Crystal	Space group	Functional	Remark	Enthalpy of formation [eV atom⁻¹]
ordered Sn₀.₁Si₀.₉	Imm2, No. 44	SCAN	doubtful: it includes the strain energy of another functional's geometry	0.06
SrBi₂ZrO₆	R3̄, No. 148	MACE-MPA-0 (machine-learned potential)	-	-2.32
ScYO2	R-3m	DFT (LDA)	-	-3.16
TiMnRhSi	F4̄3m, No. 216	DFT-r2SCAN	-	-0.73
CaB₂HfO₆	R3̄c, No. 167	DFT-HSE06	-	-3.07
PdCuAl2	Fm-3m	PET-OMAD-S (machine-learned potential)	-	-0.54
AlIn₃AsSb₃	Cm, No. 8	DFT-PBEsol	-	-0.12
Au₂CdSiS₄	I4̄2m, No. 121	DFT-r2SCAN	-	-0.39